Simulation summary

- RhCu (space group I41/amd), (101) surface, 9.9 Å film: LDA mean density of states in a window of roughly ±0.2 eV centred on E_F 1.445 states/eV per atom
- Ti2In5 (space group P4/mbm): HSE06 mean density of states in a window of roughly ±0.4 eV centred on E_F 0.495 states/eV per atom
- ScZn2 (space group P-62m), neutral Zn vacancy (next to 6 Sc and 3 Zn), 27-atom cell, Sc-rich: PBEsol defect formation enthalpy ΔH_f 0.93 eV
- NiPt3 (space group R-3m), (11-20)-oriented surface, 5.4 Å film: r²SCAN mean density of states in a window of roughly ±0.2 eV centred on E_F 0.990 states/eV per atom, spin polarisation near the Fermi level -23.78 %, maximum atom-resolved spin moment 1.295 Bohr magnetons
- BaCuScSe3 (space group P2_1/m), (010)-oriented surface, 8.0 Å film: HSE06 surface energy σ 0.52 J m⁻²
- AgSiSr (space group P6_3/mmc): r²SCAN unit-cell parameter a 4.334 Å, c lattice constant 9.317 Å
- Cu4PtRh (space group P4/mmm), (110)-oriented surface, 5.7 Å film: PET-MAD-S 1.6 (machine-learned potential) surface energy σ 1.93 J m⁻²
- C3GeSi8 (space group Pmm2), neutral Si vacancy (site 2 of 5), 48-atom cell, from the pure elements: LDA (remark: doubtful: it includes the strain energy of another functional's geometry) defect formation enthalpy ΔH_f 1.34 eV
- AlGaIn2P4 (space group Pc), neutral P vacancy (next to 1 Al, 2 Ga and 1 In), 32-atom cell: revM06 calculated gap between the highest occupied and lowest unoccupied levels 1.608 eV, net spin magnetization integrated over the cell 1 Bohr magnetons, maximum atom-resolved spin moment 0.183 Bohr magnetons
- ScWF6 (space group Fm-3m): r²SCAN (remark: doubtful: a missing or small moment may come from starting with too little spin, or none) unit-cell parameter a 8.120 Å
- Bi4HfNbSi4Zr2 (space group I4mm): r²SCAN mean density of states in a window of roughly ±0.4 eV centred on E_F 0.366 states/eV per atom, formation energy referenced to the P4mm phases of ZrNbSi2Bi2 and ZrHfSi2Bi2 1.560 meV atom⁻¹
- Ba2IrPdIn4 (space group Amm2): r2SCAN+SOC mean density of states in a window of roughly ±0.2 eV centred on E_F 0.447 states/eV per atom
- AlCoIrV (space group F-43m): PBEsol (remark: without LO-TO splitting) top zone-centre optical mode 339 1/cm
- ScZr8, (001) film, about 9 Å thick, with Y for the outermost Sc: r²SCAN workfunction 3.75 eV
- Al2AuCaPd (space group Fmm2): r²SCAN V/N 19.6 Å^3/atom
- zeta′-Au5Sn, Be-for-Sn substitution, 1 in 4: r²SCAN mean density of states in a window of roughly ±0.4 eV centred on E_F 0.277 states/eV per atom
- BiCa2O6Sc (space group P2_1/c): HISS calculated largest energy gap near the Fermi level 4.462 eV, calculated gap between the highest occupied and lowest unoccupied levels 4.462 eV
- Pd9V2Y (space group P4/mmm): r²SCAN unit-cell parameter a 3.944 Å, c lattice constant 11.89 Å
- B3CoW3 (space group Cmcm), Mo-for-W substitution (15-fold site), 1 in 18: r²SCAN mean density of states in a window of roughly ±0.4 eV centred on E_F 0.409 states/eV per atom
- CoPtNi6 (space group P-6m2): SCAN+rVV10 mean density of states in a window of roughly ±0.4 eV centred on E_F 1.237 states/eV per atom, spin polarisation near the Fermi level -73.51 %, maximum atom-resolved spin moment 2.069 Bohr magnetons
- C5NNb6 (space group P-31m): PBEsol V/N 10.9 Å^3/atom
- Cs5Hg19 (space group I4/m): PET-OMat-S (machine-learned potential) ΔE_f -0.23 eV atom⁻¹
- Ta2RuPt (space group I4/mmm), neutral Pt-on-Ta antisite, 32-atom cell: r²SCAN mean density of states in a window of roughly ±0.4 eV centred on E_F 0.634 states/eV per atom
- AuInTe3Zr, (010) slab, about 8 Å thick (on the ordered crystal's own axes), with Hg for the outermost In: HSE12s workfunction 5.42 eV